Calculated properties

[r2SCAN meta-GGA] Mg3OsH6 (space group Cmc21): ρ_calc = 4.31 g/cc, ΔE vs. competing phases = 31 meV atom⁻¹, cohesive energy = 3.06 eV per atom
[r2SCAN meta-GGA] K2CoO3 (space group C2/m): ρ_calc = 2.91 g/cc, cohesive energy = 3.96 eV per atom
[r²SCAN+U] A-site-ordered perovskite YMn3Al4O12: ρ_calc = 4.98 g/cc, ΔE vs. competing phases = -5 meV atom⁻¹
[r2SCAN meta-GGA] Mg3Co2H12 (space group P-4m2): ρ_calc = 2.66 g/cc, ΔE vs. competing phases = -45 meV atom⁻¹, cohesive energy = 2.76 eV per atom
[r2SCAN meta-GGA] boron oxide (B2O3) (space group C2): ρ_calc = 1.74 g/cc, cohesive energy = 6.69 eV per atom; vs lab value: B2O3 (amorphous): density = 1812 kg/m³ (298 K); B2O3 (phase not stated): cohesive energy = 6.467 eV per atom (heats of formation)
[r2SCAN meta-GGA] YGaO3 (space group P63/mmc): ρ_calc = 5.55 g/cc, ΔE vs. competing phases = 56 meV atom⁻¹, cohesive energy = 6.07 eV per atom
[r²SCAN+rVV10] CrSbTe (space group P21/c): ρ_calc = 6.87 g/cc, cohesive energy = 3.20 eV per atom, density of states at the Fermi energy = 0.124 per eV per atom
[r2SCAN meta-GGA] Pd5ZnP (space group P4/mmm): ρ_calc = 10.13 g/cc, ΔE vs. competing phases = -13 meV atom⁻¹, cohesive energy = 4.13 eV per atom, density of states at the Fermi energy = 0.30 per eV per atom
[r2SCAN meta-GGA] ThCr2Si2-type TlCo2S2 (space group I4/mmm): ρ_calc = 6.81 g/cc, cohesive energy = 3.87 eV per atom, density of states at the Fermi energy = 0.39 per eV per atom
[r²SCAN+rVV10] sodium iron trifluoride (NaFeF3) (space group Cmcm): ρ_calc = 3.95 g/cc, ΔE vs. competing phases = 27 meV atom⁻¹, cohesive energy = 4.38 eV per atom
[r2SCAN meta-GGA] Y2BeO4 (space group Pnma): ρ_calc = 4.58 g/cc, ΔE vs. competing phases = 29 meV atom⁻¹, cohesive energy = 6.93 eV per atom
[r2SCAN meta-GGA] Ga(OH)F2 (space group C2/c): ρ_calc = 4.53 g/cc, ΔE vs. competing phases = -15 meV atom⁻¹, cohesive energy = 4.19 eV per atom